sapphire (aluminium oxide), native aluminum interstitial, spin-polarized, total moment 1 μB at charge state 0 and 0 μB at charge state -1, not the lowest-energy structure but a metastable one at charge state 0 by HSE06 + one-dimensional multiphonon theory (remark: such values missed their lab check badly, and real capture can be far faster) -> direct non-radiative multiphonon capture cross-section for electrons at 300 K, defect initially in charge state 0 2.7e-15 cm², direct non-radiative multiphonon capture cross-section for electrons at 150 K, defect initially in charge state 0 3.8e-15 cm², direct non-radiative multiphonon capture cross-section for electrons at 450 K, defect initially in charge state 0 2.3e-15 cm², C_n (300 K, direct multiphonon capture, defect charge q = 0 before capture) 5.2e-08 cm³/s, apparent activation energy for thermally activated electron capture, from σ_n(T) near 300 K, capture at charge 0 -0.01 eV